Calculated properties

Bi₃SbS₄Br₄ in P1, no. 1 (-1.2% biaxial strain parallel to (100)) was studied in rVV10, where its lowest optical phonon frequency at Γ (imaginary shown as negative) equals 32.20 1/cm. Sr₅In in R32, no. 155 was studied in MS-B86bl (remark: doubtful: it includes the strain energy of another functional's geometry), where its ΔHf equals 0.00 eV per atom. HgZnSn₂Bi₄ in I-4, no. 82 was studied in LDA, where its ΔHf equals 0.12 eV per atom. Within PBEsol, SrSnF₆ in P312, no. 149 (+5.4% [11-20]/[1-100] shear strain) is found to have a lowest optical phonon frequency at Γ (imaginary shown as negative) of 55.94 1/cm, an average high-frequency dielectric constant of 2.064 and a static refractive index n(0) averaged over directions of 1.437. Lu₃GaN in Pm-3m, no. 221 was studied in SCAN, where its calculated electronic band gap equals 0.00 eV. Within PET-OMat-S (machine-learned potential), Mg₅HgS₂Te₄ in P3m1, no. 156 is found to have a ΔHf of -0.88 eV per atom. RbCN in Pmmn, no. 59 was studied in PBEsol, where its polycrystalline shear wave velocity equals 1.343 km/s and its Debye temperature from elastic wave velocities equals 152.8 K. Within HSE06, TiMo₅Sb₂ in P-4m2, no. 115 is found to have a lowest optical phonon frequency at Γ (imaginary shown as negative) of 117.1 1/cm. Within r2SCAN, In₅PAs₂Sb₂ in C2/m, no. 12 (+2.25% [001]/[010] shear strain) (remark: without LO-TO splitting) is found to have a highest phonon wavenumber at q = 0 (without LO–TO splitting) of 217 1/cm. Hf₄NiGe in I422, no. 97 was studied in PBEsol, where its ΔHf equals -0.49 eV per atom. HfCu₃Se₂S₂ in Cmm2, no. 35 was studied in PBEsol, where its N(E) within ~0.4 eV of EF equals 0.670 states/eV per atom, its polycrystalline shear modulus in the Voigt-Reuss-Hill approximation equals 18.19 GPa, its Young's modulus (Voigt–Reuss–Hill average) equals 46.80 GPa, its max. Γ phonon freq. (computed cell) equals 374.3 1/cm, its ΔE_mix vs. P-43m HfCu₃S₄ and P-43m HfCu₃Se₄ equals -4.879 meV/atom and its isotropic Poisson ratio (VRH) equals 0.286. Within PBEsol+D3(BJ)-ATM, CdSnF₆ in Fm-3m, no. 225 is found to have a ΔHf of -2.35 eV per atom. Mn₂Ga₂S₅ in P-3m1, no. 164 was studied in r2SCAN (remark: not the ground state), where its largest on-site spin moment equals 4.336 Bohr magnetons. Within HSE06, Rb₂Ag₂SeTe in P-6m2, no. 187 (fixed K₂Ag₂SeTe cell) is found to have a calculated electronic band gap of 0.97 eV. TiAsPO₆F₂ in P3m1, no. 156 was studied in PBEsol (remark: doubtful), where its hole effective mass (harmonic mean over directions) equals 2.023 mₑ. Within HSE06, CdHg6Te7 in R3m is found to have a ΔHf of -0.33 eV per atom.